DFT results

Formula	Case	Method	Closest bonding distance of adsorbate H to surface W [Å]
H atom adsorbed on the clean W(110) surface	0.88 adsorbates per nm²	RPBE	1.93